Calculations on P replacing Si at the coincidence-lattice interface between Si-terminated CoSi₂(111) and Ta-terminated TaN(0001) in the WC structure (lowest-energy site, one solute atom per 0.86 nm², 7:12 surface unit cell match, twist angle 10.9°, TaN strain -2.2% and -2.2%) with r²SCAN (remark: an idealized interface, with no sites tried inside the TaN) yield a shortest P-Co distance from the solute of 2.12 Å, a shortest P-Ta distance from the solute of 2.36 Å, a shortest P-Si distance from the solute of 2.43 Å, a Bader charge of the P solute of -0.75 e and a Voronoi volume of the P solute of 13.3 Å³.

With transition-state theory on optB88-vdW//r2SCAN+rVV10, we obtain for the reaction HfCp(OMe)3 → C8H13HfO3* + H* (by C-H scission; HfCp(OMe)3 = (cyclopentadienyl)trimethoxohafnium) on bare ruthenium(0001) (in-plane cell area 1.01 nm², pressure of the gas 10 Pa) (remark: r2SCAN+rVV10 missed its lab check on sticking probabilities; assumes that the H is carried off; crowded by its periodic images) a log10 of the net rate per site in s⁻¹, ignoring competing reactions (150 °C) of 4.1, a log10 of the net rate per site in s⁻¹, ignoring competing reactions (250 °C) of 4.1, a log10 of the net rate per site in s⁻¹, ignoring competing reactions (350 °C) of 4.1 and a log10 of the net rate per site in s⁻¹, ignoring competing reactions (450 °C) of 4.0.

With harmonic transition-state theory on r2SCAN+rVV10//rev-vdW-DF2, we obtain for surface decomposition of AlClI* to AlI* + Cl* on the Al termination of Al₃Ta(110) (remark: the same calculation in rev-vdW-DF2 missed its lab check on barriers; the surface itself rearranges) a log10 of the backward rate constant in s⁻¹ (300 °C, per site at unit coverages) of 12.7.

With r2SCAN+rVV10, we obtain for a surface N atom (bonded to 2 Si, and to Zr of the adsorbate; 1.4 Å below the adsorbate-free surface's top heavy atom) beside the adsorbed product of the step N-H* + ZrCl4 → N-ZrCl3* + HCl on (0001) face of beta-Si₃N₄ bearing 6.0 NH₂ and 6.0 NH species per square nanometre (at a coverage of 0.67/nm²) (remark: the product may have lower forms) a bond length N-Si of 1.71 Å and a bond length N-Zr (to the adsorbate) of 2.11 Å.

With r2SCAN+rVV10, we obtain for the reaction OH* + MeSO3H → O3SMe* + H2O (surface group's replacement) on hydroxylated bixbyite In2O3(111), with 3.4 bridging OH per nm² (1.78 nm² cell) (remark: the saddle covers only a later part of the step) a Bader charge of the reacting H atom at the transition state of 0.66 e.

With GGA-PBEsol, we obtain for Hf₀.₅Zr₀.₅O₂:Y (Pca2₁, 12.5% cation-site substitution, 3.12% of O sites vacant for charge balance) (coherently strained (001) film, 0% biaxial, disorder represented by one Hf₁₄Zr₁₄Y₄O₆₂ quasirandom cell, single ferroelectric domain, 1-axis long, 3-axis parallel to the fluorite-referenced polarization) (remark: not checked against measurements) an elastic constant C11 of 323 GPa, an elastic constant C22 of 367 GPa, an elastic constant C33 of 371 GPa, an elastic constant C23 of 130 GPa, an elastic constant C13 of 114 GPa and an elastic constant C12 of 140 GPa.

With r2SCAN ΔSCF on HSE06 geometries, we obtain for a Zn atom (bonded to 3 O at 1.88 to 2.21 Å and 1 N at 1.98 Å; bonded to the added N; 0.2 Å into the amorphous In3GaZn2O8 from the interface) at an O vacancy with added NH (charge 0; 1.1 Å into the amorphous In3GaZn2O8 from the interface) in a stack of amorphous Al₂O₃ on an amorphous In₃GaZn₂O₈ substrate (remark: atoms' shifts narrowly missed their lab check; one small model of the interface) a core-level Zn 2p binding-energy shift (relative to the mean line inside the amorphous In3GaZn2O8 without the defect) of 0.03 eV.

With rev-vdW-DF2, we obtain for Ti adsorbed on free-standing monolayer 1T-PtS₂ (remark: depends on the cell's size; the same atoms are lower as another defect; such values missed their lab check) a transition level above valence band (0/-1) of 2.34 eV, a transition level below conduction band (0/-1) of -0.58 eV and a transition level relative to the vacuum level (0/-1) of -4.22 eV.

With transition-state theory on r2SCAN+rVV10, we obtain for RuO4 adsorbed on amorphous MoO₃ slab with a surface OH density of 4.1 per nm², modeling the native oxide on molybdenum (in-plane cell area 1.46 nm², pressure of the gas 10 Pa) (remark: not checked against measurements; one patch of a glass that a learned potential made) a log10 of the equilibrium fractional coverage by the intact molecule, ignoring reactions (250 °C) of -6.8.

Calculations on the reaction SiH3SiHSiH3* → SiH3SiH* + SiH3* on Si-terminated tetragonal MoSi2(112) with optB88-vdW//rev-vdW-DF2 (remark: the same calculation in rev-vdW-DF2 missed its lab check; the saddle is mainly another motion than the bond's breaking) yield an activation barrier from the adsorbed reactant of 0.64 eV.

With r2SCAN-D4//ωB97X-D3(BJ), we obtain for the gas-phase electron-impact dissociative ionization e + NO₂ → NO⁺ + O + 2e (remark: not checked against measurements) a thermochemical threshold energy at 0 K of 13.20 eV.

With RPBE//rev-vdW-DF2, we obtain for P(CH₃)₃ adsorbed on the Al-terminated θ-CuAl₂(001) surface (remark: the same calculation in rev-vdW-DF2 missed its lab check) an adsorption energy (negative if bound) of -0.50 eV and a formation energy (against CH4(g), PH3(g) and H2(g)) of 1.23 eV.